Calculations on a parallel bilayer of MoSe2 with its upper layer shifted 5/12 of the cell's long diagonal from AbA AbA stacking (under a vertical pressure of 0.5 GPa, sites lettered from the bottom, anions in capitals, AbA BcB is at 1/3) with r2SCAN+rVV10 (remark: not checked against measurements) yield a GSFE (enthalpy) w.r.t. AbA BcB stacking of 10.26 meV per unit cell, a spacing of the atomic planes bounding the van der Waals gap of 3.248 Å and a dipole potential step (upper vacuum relative to lower vacuum) of -35.8 mV.